| Formula | Space group | System | Method | Density of states N(E) averaged over approximately E<sub>F</sub> ± 0.2 eV [states/eV per atom] |
|---|---|---|---|---|
| ruthenium diboride (RuB<sub>2</sub>) | No. 59 | (100) facet, 14.2 Å thick | PBEsol | 0.262 |